Within HSE06-D3(BJ)//r²SCAN+rVV10, the etch step (*O)3Si(CH3) + HCl(g) → (*O)2SiCl(CH3) + *OH (HCl breaking the Si-O back bond) on a-SiO₂ surface at a coverage of 4.1 Si-CH₃ nm⁻² (Si site with initial Si-O bond lengths of 1.62, 1.64 and 1.67 Å and Si-C of 1.85 Å, cleavage of the 1.62 Å bond, 1.45 nm² surface cell) (remark: one patch of a glass that a learned potential made; one site of one small amorphous model) is found to have a calculated band gap of the thin slab before the reaction step, including surface states of 6.96 eV, a highest occupied level of the slab relative to the vacuum level before reaction of -7.94 eV and an energy of the lowest unoccupied state of the initial slab, referenced to vacuum of -0.98 eV.

Within DFT-HSE06, Sn_Ga with an additional F near the a-SiO₂/a-InGaZnO₄ interface, model 2 (z = 2.5 Å into amorphous InGaZnO₄, with z = 0 at interface 1) (remark: one site in one model; one charge is only metastable; the glass itself may hold the carrier; includes a wider rearrangement of the stack; its depth differs with its charge; this method missed its lab check) is found to have an E(+2/+1) − EV, with EV of amorphous InGaZnO₄ of 2.94 eV.

gaseous AlClI (name: chloroiodoaluminium) was studied in CCSD(T)//ωB97X-D3(BJ) (remark: not checked against measurements), where its VIE equals 8.27 eV, its vertical EA equals 1.94 eV, its adiabatic electron affinity (AEA) equals 2.53 eV and its E(neutral) − E(anion) at the anion's equilibrium geometry equals 2.97 eV.

the aqueous-phase reaction between HF and GeCl(OH)₂(OGeH₃) forming GeH₃(OH) and GeFCl(OH)₂ (un-ionized molecules at 1 M in pure water, without explicit solvation) was studied in DLPNO-CCSD(T)/CBS//B3LYP-D4 plus ωB97M-V/SMD solvation (remark: checked against only a few measurements; the continuum hydrates HF too weakly), where its reaction free energy at 25 °C equals -13.1 kJ mol⁻¹.

Ni on Ga's site in beta-Ga2O3 in C2/m (on the Ga site with 6 O neighbours at a mean 2.00 Å, net spin 1 μB at charge 0 and 2 μB at charge -1) was studied in DFT-r2SCAN (remark: the host also self-traps holes; such barriers missed their lab check, and real ones can be far lower), where its nonradiative hole capture barrier in the Marcus approximation, charge state -1 before capture equals 0.05 eV.

Within rev-vdW-DF2//PBE0-D3(BJ), the gas-phase reaction Zn(N(CH3)2)(C2H5) → Zn(C2H5) + N(CH3)2 (remark: not checked against measurements) is found to have a reaction enthalpy at 298 K of 264.5 kJ mol⁻¹.

A Zn atom (neighbours O at 1.89, 2.06, 2.10, 2.16 and 2.18 Å; nearest metal In at 2.96 Å) in a-In–Ga–Zn–O with cation ratio In:Ga:Zn = 4:1:1 (defect-free quenched configuration #3) was studied in LAK ΔSCF on r²SCAN geometries (remark: not checked against measurements; a learned potential made the glass), where its Zn 2p chemical shift in binding energy, referenced to the average of all Zn sites in the defect-free film equals -0.20 eV.

monoclinic HfO₂ (P21/c) alloyed with Y and Ta at 12.5% and 12.5% of the metal sites, respectively (zero pressure, one Hf₂₄Y₄Ta₄O₆₄ SQS) was studied in DFT-HSE06 (remark: not checked against measurements), where its min(apc, bpc, cpc) equals 5.144 angstrom, its intermediate pseudocubic lattice constant equals 5.193 angstrom and its max(apc, bpc, cpc) equals 5.318 angstrom.

Within LAK with a full core hole on r²SCAN geometries, an O atom (neighbours Zn at 1.87 Å (which has 4 O), Zn at 2.01 Å (5 O), In at 2.18 Å (6 O), In at 2.18 Å (6 O)) in amorphous indium-zinc oxide (1:1 In:Zn) (quenched sample no. 3, free of defects, convolved with a 1 eV broadening function, energies calibrated on the observed peak of ZnO) (remark: not checked against measurements; a learned potential made the glass) is found to have a σ_peak (O K-edge absorption, 1st of 2 peaks) of 0.99 Mb and an O K-edge XAS intensity at the top of peak 2 of 2 (as a cross section) of 0.90 Mb.

H2O adsorbed on a full inhibitor layer of trimethoxy(propyl)silane (bound by Si(nPr)(OMe)3 + H* → SiC5H13O2* + CH4O; 1.6 per nm²) on OH-terminated amorphous Ta₂O₅ (4.7 OH nm⁻²) (1.27 nm² supercell, gas pressure 10 Pa) was studied in transition-state theory on r²SCAN+rVV10 (remark: this method missed its lab check on layers' densities and losses; one patch of a glass that a learned potential made; the slab has a lower form), where its log₁₀ of the equilibrium fractional surface coverage of the undissociated molecule at 250 °C, reactions excluded equals -6.4.

Within scalar-relativistic MP2, an isolated pair of neutral Ar and Bi atoms (lowest electronic state found, classical scattering by the repulsive part of the potential, by centre-of-mass energy) (remark: not checked against measurements) is found to have a MTCS at 100 eV of 5.08 Å², a MTCS at 300 eV of 3.04 Å², a MTCS at 1000 eV of 1.59 Å² and a MTCS at 3000 eV of 0.811 Å².

The reaction Zr(Me2amd)3* + F* → ZrF(Me2amd)3(g) (Me2amd = N,N'-dimethylacetamidinate) at the added Zr atom (originally bonded to 6 F) on β-ZrF₄(100) plus one ZrF₄ formula unit (in-plane supercell area: 1.54 nm2) was studied in r²SCAN+rVV10 (remark: not checked against measurements; a state may be metastable), where its energy required for desorption of the etch product equals 2.70 eV.

Within r²SCAN+rVV10, a surface Cu atom (bonded to 9 Cu, and to Cl and Zr of the adsorbate; 0.1 Å above the adsorbate-free surface's top heavy atom; one of 4 alike) beside intact adsorbed ZrCl4 on bare Cu(111) (coverage 1.14 per nm²) is found to have a length of the shortest copper–copper bond of 2.52 angstrom, a largest bond length d(Cu–Cu) of 2.61 angstrom, a Cu–Cl bond length to the adsorbate of 2.49 angstrom and a Cu–Zr bond length to the adsorbate of 3.26 angstrom.

Within ωB97M-V//ωB97X-D3(BJ), the gas-phase dissociative ionization e⁻ + TaO(OMe)3 → Ta(OMe)3⁺ + O + 2 e⁻ (remark: not checked against measurements) is found to have a thermochemical onset at 0 K of 13.56 eV.

Within HSE06 on r²SCAN+rVV10 geometries, Ca-substituted polar orthorhombic Hf₀.₅Zr₀.₅O₂ with Ca on 3.12% of cation sites and 1.56% of the O sites vacant to compensate it (zero stress, single Zr₁₆Hf₁₅CaO₆₃ SQS, homogeneous polarization switching via Pbcm, O ions crossing the cation planes) is found to have a calculated energy band gap (at the transition state) of 4.85 eV.

a free-standing (011) film of 8 cation layers cut from polar orthorhombic (Pca21) ZrO2 (polar axis c, with 4 H2O taken up on each face and 1 × (H⁺ taken off on the positive face and H⁺ added on the negative face) per 38 Å² cell) was studied in r²SCAN+rVV10 (remark: not checked against measurements), where its effective CN in cation plane 1, counted from the surface toward which the polarization points equals 6.4, its effective CN in cation plane 2, counted from the surface toward which the polarization points equals 6.9, its effective CN in cation plane 3, counted from the surface toward which the polarization points equals 6.8, its effective CN in cation plane 4, counted from the surface toward which the polarization points equals 6.7, its effective CN in cation plane 5, counted from the surface toward which the polarization points equals 6.8 and its effective CN in cation plane 6, counted from the surface toward which the polarization points equals 6.7.

the gas-phase reaction SiH3(OCH2CF3) → SiH2 + CF3CH2OH was studied in transition-state theory on PBE0-D3(BJ) (remark: not checked against measurements; the saddle lies below the separated products), where its log10 of the high-pressure-limit rate constant in s⁻¹ at 200 °C equals -21.0, its log10 of the high-pressure-limit rate constant in s⁻¹ at 300 °C equals -14.9 and its log10 of the high-pressure-limit rate constant in s⁻¹ at 400 °C equals -10.7.

the reaction Ru(CH3)(Cp)* → Ru(CH3)* + (Cp)* on Ru(0001) was studied in r²SCAN+rVV10//rev-vdW-DF2 (remark: the same calculation in rev-vdW-DF2 missed its lab check; DFT didn't follow the whole path), where its intrinsic activation energy of the surface step, from the adsorbed reactant equals 0.49 eV.

Within DFT-r2SCAN, SiGe (F-43m) at a substitutional P doping level of 7.3×10²⁰ cm⁻³ (Ge-site dopant fraction x = 3.12%) (ordered alloy phase, periodic dopants in the neutral charge state, undoped r2SCAN lattice vectors, spin-orbit effects omitted) (remark: not checked against measurements) is found to have a calculated energy gap of the pure host crystal of 0.774 eV.

the gas-phase reaction C6H5NH2 + SiCl(OSiH3)3 → HCl + Si(OSiH3)3(NHC6H5) (second reactant: a molecular model of a chloride; surface modeled: silica) was studied in PBE0-D3(BJ)//ωB97X-D3(BJ) (remark: not checked against measurements), where its H(TS) − ΣH(isolated starting reactants) at 298 K for step 1 of 2 on the singlet path equals 34.6 kJ mol⁻¹.

the gas-phase dissociative ionization e⁻ + BMe2(OSiH3) → BMe(OSiH3) + CH3⁺ + 2 e⁻ was studied in ωB97M-V//ωB97X-D3(BJ) (remark: not checked against measurements), where its thermochemical onset at 0 K equals 14.16 eV.

An H atom (neighbours Ga at 1.62 Å (which has 3 O), Ga at 1.81 Å (4 O); nearest O at 2.55 and 2.64 Å; H at 2.25 Å) at an O vacancy holding two H (charge +1; as two H on metals; the missing O was bonded to 3 Ga and 1 Zn; nearest metals Ga at 1.8 Å, Ga at 2.0 Å, Ga at 2.4 Å, Zn at 2.5 Å and Ga at 3.5 Å) in amorphous In-Ga-Zn oxide (In:Ga:Zn = 1:4:1) was studied in DFT-r2SCAN (remark: a learned potential made the glass; the structure isn't a minimum in HSE06; this form is never the stable one in HSE06), where its atomic s spin population ρs in the PAW sphere equals 0.007 electrons.

Within harmonic transition-state theory on optB88-vdW//rev-vdW-DF2, the bond scission of adsorbed CH₃NCH that gives CH₃NC* and H* on molybdenum (111) (remark: the same calculation in rev-vdW-DF2 missed its lab check on barriers) is found to have a 200 °C forward rate constant, log10(k/s⁻¹) of 9.9, a 300 °C forward rate constant, log10(k/s⁻¹) of 10.4, a 400 °C forward rate constant, log10(k/s⁻¹) of 10.8 and a log10 of the reverse rate constant in s⁻¹ at 300 °C, per site at unit coverages of 6.2.

the reaction Ir(C2H4)2(acac)(g) + 47/2 O3(g) → Ir(s) + 9 CO2(g) + 47/2 O2(g) + 15/2 H2O(g) (acac: acetylacetonate) was studied in rev-vdW-DF2 (remark: this method missed its lab check, putting depositions too far uphill), where its ΔE_elec of reaction equals -80.51 eV, its thermodynamic driving force as ΔG of reaction at 200 °C, each gas at 1 bar equals -90.79 eV, its thermodynamic driving force as ΔG of reaction at 300 °C, each gas at 1 bar equals -93.01 eV and its thermodynamic driving force as ΔG of reaction at 400 °C, each gas at 1 bar equals -95.17 eV.